Simulation summary

TiB$_2$ in P6/mmm, interstitial hydrogen diffusion, no tunneling, in the fastest direction, within the (001) plane, under 1 bar of H2, as if the solution stayed dilute and no compound formed by PBEsol + harmonic transition-state theory on rescaled r2SCAN geometries and vibrations (remark: not checked against measurements) -> log10 of the permeability in atoms/(m s) (100 °C) -6.4, log10 of the permeability in atoms/(m s) (400 °C) 4.8, log10 of the permeability in atoms/(m s) (800 °C) 9.9
RuSi in Pm$\bar{3}$m, interstitial chlorine diffusion, under 1 bar each of HCl and H2, as if the solution stayed dilute and no compound formed by RPBE + harmonic transition-state theory on rescaled r2SCAN geometries and vibrations (remark: not checked against measurements; the small cell strains the interstitial, raising its energy; the small cell strains the saddle, raising its energy) -> log10 of the permeability in atoms/(m s) (100 °C) -119.5, log10 of the permeability in atoms/(m s) (400 °C) -58.5, log10 of the permeability in atoms/(m s) (800 °C) -30.2
Ir in Fm$\bar{3}$m, interstitial phosphorus diffusion, under 1 bar of P2, as if the solution stayed dilute and no compound formed by RPBE + harmonic transition-state theory on rescaled r2SCAN geometries and vibrations (remark: not checked against measurements; the small cell strains the interstitial, raising its energy; the small cell strains the saddle, raising its energy) -> log10 of the permeability in atoms/(m s) (100 °C) -43.9, log10 of the permeability in atoms/(m s) (400 °C) -16.5, log10 of the permeability in atoms/(m s) (800 °C) -3.8
WN in Pm$\bar{3}$m, interstitial fluorine diffusion, at rest F takes a site of N and pushes that atom out, under 1 bar of F2, as if the solution stayed dilute and no compound formed by PBEsol + harmonic transition-state theory on rescaled r2SCAN geometries and vibrations (remark: not checked against measurements; the lowest interstitial has a host atom off its site, which may take a high barrier to reach; in the undisturbed crystal it would dissolve less, bind to vacancies much more strongly and perhaps move faster; a lower path may have been missed; reaching this path from the most stable site may cost more; beyond the dilute limit, so only a formal value) -> log10 of the permeability in atoms/(m s) (100 °C) -32.4, log10 of the permeability in atoms/(m s) (400 °C) -10.0, log10 of the permeability in atoms/(m s) (800 °C) 0.4
NbAl$_3$ in I4/mmm, interstitial oxygen diffusion, in the fastest direction, within the (001) plane, under 1 bar each of H2O and H2, as if the solution stayed dilute and no compound formed by RPBE + harmonic transition-state theory on rescaled r2SCAN geometries and vibrations (remark: not checked against measurements) -> log10 of the permeability in atoms/(m s) (100 °C) -1.6, log10 of the permeability in atoms/(m s) (400 °C) 8.2, log10 of the permeability in atoms/(m s) (800 °C) 12.9
Ti in P6$_3$/mmc, interstitial nitrogen diffusion, in the fastest direction, along [001], under 1 bar each of NH3 and H2, as if the solution stayed dilute and no compound formed by PBEsol + harmonic transition-state theory on rescaled r2SCAN geometries and vibrations (remark: the same calculation in r2SCAN missed its lab check on diffusivities; beyond the dilute limit, so only a formal value) -> log10 of the permeability in atoms/(m s) (100 °C) 36.1, log10 of the permeability in atoms/(m s) (400 °C) 30.7, log10 of the permeability in atoms/(m s) (800 °C) 28.5
Ru2Al3 in I4/mmm, F migration by the interstitial mechanism, in the fastest direction, within the (001) plane, under 1 bar of F2, as if the solution stayed dilute and no compound formed by RPBE + harmonic transition-state theory on rescaled r2SCAN geometries and vibrations (remark: not checked against measurements; the barrier differs much at the rougher settings that chose the path) -> log10 of the permeability in atoms/(m s) (100 °C) 8.8, log10 of the permeability in atoms/(m s) (400 °C) 12.8, log10 of the permeability in atoms/(m s) (800 °C) 14.8
TaN in P$\bar{6}$m2, interstitial oxygen diffusion, in the fastest direction, along [001], under 1 bar each of H2O and H2, as if the solution stayed dilute and no compound formed by PBEsol + harmonic transition-state theory on rescaled r2SCAN geometries and vibrations (remark: not checked against measurements; a lower path may have been missed) -> log10 of the permeability in atoms/(m s) (100 °C) -65.6, log10 of the permeability in atoms/(m s) (400 °C) -27.3, log10 of the permeability in atoms/(m s) (800 °C) -9.5
RhAl in Pm$\bar{3}$m, interstitial nitrogen diffusion, under 1 bar of N2, as if the solution stayed dilute and no compound formed by PBEsol + harmonic transition-state theory on rescaled r2SCAN geometries and vibrations (remark: not checked against measurements) -> log10 of the permeability in atoms/(m s) (100 °C) -19.9, log10 of the permeability in atoms/(m s) (400 °C) -3.0, log10 of the permeability in atoms/(m s) (800 °C) 4.9
RuAl in Pm$\bar{3}$m, interstitial fluorine diffusion, under 1 bar each of HF and H2, as if the solution stayed dilute and no compound formed by RPBE + harmonic transition-state theory on rescaled r2SCAN geometries and vibrations (remark: not checked against measurements; rough, as the barrier is comparable to kT) -> log10 of the permeability in atoms/(m s) (100 °C) -37.8, log10 of the permeability in atoms/(m s) (400 °C) -13.1, log10 of the permeability in atoms/(m s) (800 °C) -1.5
Al3Sc in Pm-3m, I migration by the interstitial mechanism, at rest I takes a site of Al and pushes that atom out, under 1 bar of I2, as if the solution stayed dilute and no compound formed by RPBE + harmonic transition-state theory on rescaled r2SCAN geometries and vibrations (remark: not checked against measurements; the small cell strains the interstitial, raising its energy; the small cell strains the saddle, raising its energy) -> log10 of the permeability in atoms/(m s) (100 °C) -72.0, log10 of the permeability in atoms/(m s) (400 °C) -32.1, log10 of the permeability in atoms/(m s) (800 °C) -13.6
RhSi in Pnma, N migration by the interstitial mechanism, in the fastest direction, along [010], under 1 bar of N2, as if the solution stayed dilute and no compound formed by PBEsol + harmonic transition-state theory on rescaled r2SCAN geometries and vibrations (remark: not checked against measurements) -> log10 of the permeability in atoms/(m s) (100 °C) -21.0, log10 of the permeability in atoms/(m s) (400 °C) -3.8, log10 of the permeability in atoms/(m s) (800 °C) 4.2